formula  symmetry  theory  result
VNiRhIr  Pmmm, no. 47  r²SCAN  Ir 5d orbital occupancy per atom 8.0; occupied Ir 5d band centre relative to EF -3.66 eV
Cs4AuSb  C2/c, no. 15  r²SCAN  Sb 5p orbital occupancy per atom 4.7; occupied Sb 5p band center relative to the valence band maximum -0.29 eV
Pd3Se2  R32  r²SCAN  Pd 4d orbital occupancy per atom 9.1; occupied Pd 4d band centre relative to EF -2.98 eV; Se 4p orbital occupancy per atom 4.3; occupied Se 4p band centre relative to EF -4.46 eV
Tl2MoO2F4  Ama2, no. 40  r²SCAN  Tl 6s orbital occupancy per atom 1.9; occupied Tl 6s band center relative to the valence band maximum -1.62 eV; Tl 6p orbital occupancy per atom 0.4; occupied Tl 6p band center relative to the valence band maximum -2.99 eV; Mo 4d orbital occupancy per atom 3.2; occupied Mo 4d band center relative to the valence band maximum -4.27 eV
Sc3Au2Sn3  P-62m, no. 189  r²SCAN  Sc 3d orbital occupancy per atom 1.9; occupied Sc 3d band centre relative to EF -2.27 eV; Au 5d orbital occupancy per atom 9.6; occupied Au 5d band centre relative to EF -5.46 eV; Sn 5s orbital occupancy per atom 1.5; occupied Sn 5s band centre relative to EF -7.68 eV
Sr5GeBi2  Pnma  r2SCAN+rVV10  Ge 4s orbital occupancy per atom 1.7; occupied Ge 4s band center relative to the valence band maximum -6.98 eV; Ge 4p orbital occupancy per atom 4.4; occupied Ge 4p band center relative to the valence band maximum -0.57 eV; Bi 6s orbital occupancy per atom 1.8; occupied Bi 6s band center relative to the valence band maximum -9.88 eV
La3YRu2  C2/m  r²SCAN  Ru 4d orbital occupancy per atom 7.4; occupied Ru 4d band centre relative to EF -1.92 eV
BiMg2MnO6  Cmcm, no. 63  r2SCAN+U  Bi 6s orbital occupancy per atom 1.7; occupied Bi 6s band center relative to the valence band maximum -8.89 eV; Bi 6p orbital occupancy per atom 1.4; occupied Bi 6p band center relative to the valence band maximum -3.79 eV; Mn 3d orbital occupancy per atom 4.8; occupied Mn 3d band center relative to the valence band maximum -4.55 eV
LiTl2MoF6  Fm-3m, no. 225  r2SCAN+U  Tl 6s orbital occupancy per atom 1.9; occupied Tl 6s band center relative to the valence band maximum -2.80 eV; Tl 6p orbital occupancy per atom 0.4; occupied Tl 6p band center relative to the valence band maximum -4.33 eV; Mo 4d orbital occupancy per atom 3.9; occupied Mo 4d band center relative to the valence band maximum -2.43 eV
CaEuI4  P2/m, no. 10  r2SCAN+rVV10  Eu 5d orbital occupancy per atom 1.3; Eu 4f orbital occupancy per atom 7.0; occupied Eu 4f band center relative to the valence band maximum -0.09 eV; I 5p orbital occupancy per atom 5.5; occupied I 5p band center relative to the valence band maximum -3.81 eV
Ca6RhBi2  P-62m, no. 189  r2SCAN+rVV10  Rh 4d orbital occupancy per atom 9.0; occupied Rh 4d band centre relative to EF -1.79 eV; Bi 6s orbital occupancy per atom 1.9; occupied Bi 6s band centre relative to EF -11.01 eV; Bi 6p orbital occupancy per atom 4.9; occupied Bi 6p band centre relative to EF -2.48 eV
Rh2TiIn  P4/mmm  r²SCAN  In 5p orbital occupancy per atom 2.2; occupied In 5p band centre relative to EF -4.02 eV